non-polar Pbcn phase of HfO2 with 12.5% of the cations replaced by In and 3.12% of the O sites vacant for charge compensation, stress-free, one quasi-random Hf28In4O62 cell by r²SCAN+rVV10 (remark: not checked against measurements) → computed band gap Eg (counting any defect levels) 3.48 eV
wurtzite AlN with Zn on 12.5% of the cation sites and Hf on 12.5% of the cation sites, stress-free, one quasi-random Al36Zn6Hf6N48 cell by HSE06 on r²SCAN+rVV10 geometries (remark: this method missed its lab check) → computed band gap Eg (counting any defect levels) 3.10 eV
Y-doped zinc-blende AlN (4.17% of cations replaced), stress-free, one quasi-random Al46Y2N48 cell by HSE06 on r²SCAN+rVV10 geometries (remark: this method missed its lab check) → computed band gap Eg (counting any defect levels) 4.36 eV
polar orthorhombic (Pca21) ZrO2 with Y on 6.25% of the cation sites and compensating vacancies on 1.56% of the O sites, clamped to the polar phase's (001) plane at -1% biaxial strain, in its own lowest orientation, one quasi-random Zr30Y2O63 cell by DFT (LDA) (remark: not checked against measurements) → computed band gap Eg (counting any defect levels) 3.33 eV
(10-10) 180° domain wall in wurtzite CuI, the zigzag inversion boundary IDB*, at +3% biaxial strain across the polar axis by HSE06 on r²SCAN+rVV10 geometries (remark: not checked against measurements; small changes of the gap are unreliable) → computed band gap Eg (of a single domain, on the supercell's k-mesh) 2.60 eV, computed band gap Eg (with the walls, on the supercell's k-mesh) 2.57 eV, VBM energy measured from the VBM of a single domain -0.04 eV, CBO relative to a single domain -0.07 eV
CaTiO3 (perovskite), (001) film clamped to the lattice of SrMoO3, space group Pmn21 by HSE06 on r²SCAN+rVV10 geometries (remark: not checked against measurements) → computed band gap Eg 4.48 eV
RP-phase Sr2TiO4, (001) film at -1% biaxial strain, space group I4/mmm by DD-PBE0 on r²SCAN+rVV10 geometries (remark: not checked against measurements) → computed band gap Eg 3.88 eV
wurtzite AlN with Lu on 33.3% of the cation sites, (0001) film at +1% biaxial strain, one quasi-random Al32Lu16N48 cell by DFT (LDA) (remark: the same calculation in HSE06 missed its lab check) → computed band gap Eg (counting any defect levels) 2.99 eV